## Ni8GdAs2P3 [Pmmn]
PBE+U results
V/N: 13.3 Å^3/atom